First-principles data

1. 4H-NbSe2, two-dimensional crystal, 1-layer-thick film: r²SCAN (remark: doubtful: it includes the strain energy of another functional's geometry) formation energy -0.97 eV/atom